{"compound": "La2 O5 Zr1", "space_group": "Cmcm, no. 63", "system": "La-site Y (Y_La), 1 in 8", "method": "HSE06", "substitution energy [eV]": -0.4}
{"compound": "Ba3 O9 Ru2 Zr1", "space_group": "P6_3/mmc, no. 194", "system": "Ru-site Bi (Bi_Ru), 1 in 4", "method": "SevenNet-l3i5 (machine-learned potential)", "substitution energy [eV]": 0.6}
{"compound": "GdTl9Te6", "space_group": "I4/m", "system": "Zn substituting for Tl (9-fold site), 1 in 18", "method": "PBEsol", "remark": "doubtful", "substitution energy [eV]": 0.9}
{"compound": "MgCd3Zn2Se6", "space_group": "Cm", "system": "S substituting for Se (site 4 of 6), 1 in 18", "method": "SevenNet-0 (machine-learned potential)", "substitution energy [eV]": -0.2}
{"compound": "Ga1 In1 Sn2", "space_group": "P4/mmm, no. 123", "system": "Ga-site Cd (Cd_Ga), 1 in 8", "method": "PBEsol", "remark": "doubtful: the k-mesh, or the interpolation on it, may be too coarse", "substitution energy [eV]": 0.5}
{"compound": "wolframite-type MgWO4", "space_group": "P2/c", "system": "Bi substituting for W, 1 in 8", "method": "r2SCAN+D3(BJ)", "remark": "doubtful: it includes the strain energy of another functional's geometry", "substitution energy [eV]": 8.4}
{"compound": "Al1 Mg5 Pt6", "space_group": "Immm, no. 71", "system": "Pt-site Fe (Fe_Pt) (13-fold site), 1 in 12", "method": "HSE06", "remark": "doubtful: it includes the strain energy of another functional's geometry", "substitution energy [eV]": 2.2}
{"compound": "Al1 Ga3 P4", "space_group": "I-42m, no. 121", "system": "P-site Se (Se_P), 1 in 16", "method": "AM05", "remark": "doubtful: it includes the strain energy of another functional's geometry", "substitution energy [eV]": 0.7}
{"compound": "Ca1 La1 P2 Pd5", "space_group": "P4/mmm, no. 123", "system": "La-site Y (Y_La), 1 in 4", "method": "PBEsol", "substitution energy [eV]": 0.0}
{"compound": "tetragonal perovskite KNbO3", "system": "K-site Na (Na_K), 1 in 8", "method": "r2SCAN", "substitution energy [eV]": 0.3}
{"compound": "Sc2 Sr1 Te4", "space_group": "P2_1/m, no. 11", "system": "Sr-site Y (Y_Sr), 1 in 4", "method": "PET-MAD-S 1.6 (machine-learned potential)", "substitution energy [eV]": 0.5}
{"compound": "B2 K1 O6 Sb1", "space_group": "R-3, no. 148", "system": "Sb-site Mo (Mo_Sb), 1 in 4", "method": "rMS-RPBEl", "remark": "doubtful: it includes the strain energy of another functional's geometry", "substitution energy [eV]": -0.9}
{"compound": "Al4 Ni2 Ti1 Zn1", "space_group": "I4/mmm, no. 139", "system": "Ti-site Ta (Ta_Ti), 1 in 4", "method": "r2SCAN+SOC", "remark": "doubtful: it includes the strain energy of another functional's geometry", "substitution energy [eV]": 0.3}
{"compound": "Ni2 Sb1 Sn1", "space_group": "Pmmn, no. 59", "system": "Sb-site Cd (Cd_Sb), 1 in 8", "method": "vdW-DF2", "remark": "doubtful: it includes the strain energy of another functional's geometry", "substitution energy [eV]": 0.1}
{"compound": "Al3 Nb1 Pd2", "space_group": "P4/mmm, no. 123", "system": "Nb-site Hf (Hf_Nb), 1 in 4", "method": "HSE06", "remark": "doubtful: it includes the strain energy of another functional's geometry", "substitution energy [eV]": -0.1}
{"compound": "Ta3MoS6Se2", "space_group": "Imm2", "system": "Nb substituting for Ta (next to 4 S and 2 Se), 1 in 6", "method": "rVV10", "substitution energy [eV]": -0.1}
{"compound": "Ti5Ge3", "space_group": "P63/mcm", "system": "Nb substituting for Ti (8-fold site), 1 in 20", "method": "PBEsol", "substitution energy [eV]": 0.4}
{"compound": "Al6 As1 N2 P3", "space_group": "Cm, no. 8", "system": "Al-site Pb (Pb_Al) (site 6 of 6), 1 in 18", "method": "PET-OMAD-S (machine-learned potential)", "substitution energy [eV]": 3.0}
{"compound": "ilmenite-type ZnTiO3", "space_group": "R-3", "system": "Cd substituting for Zn, 1 in 8", "method": "r2SCAN+D3(BJ)-ATM", "substitution energy [eV]": 0.8}
{"compound": "Ag1 Mo9 Pt2", "space_group": "P2/m, no. 10", "system": "Mo-site W (W_Mo) (site 2 of 4), 1 in 18", "method": "PET-OMAD-S (machine-learned potential)", "substitution energy [eV]": 0.2}
{"compound": "Al3 Pd1 Zr2", "space_group": "R-3m, no. 166", "system": "Zr-site Ta (Ta_Zr), 1 in 8", "method": "r2SCAN", "substitution energy [eV]": 0.8}
{"compound": "Sn1 Te4 Ti1", "space_group": "I-4, no. 82", "system": "Te-site Se (Se_Te), 1 in 32", "method": "MS-PBEl", "remark": "doubtful: it includes the strain energy of another functional's geometry", "substitution energy [eV]": -0.5}
{"compound": "LaYNi4Sn2", "space_group": "P-6m2", "system": "Cu substituting for Ni (next to 1 La, 4 Ni, 3 Sn and 3 Y), 1 in 16", "method": "HSE06", "remark": "doubtful: it includes the strain energy of another functional's geometry", "substitution energy [eV]": 0.2}
{"compound": "Ge1 Ti5", "space_group": "C2/m, no. 12", "system": "Ti-site Ta (Ta_Ti) (site 1 of 3), 1 in 30", "method": "r2SCAN", "substitution energy [eV]": 0.5}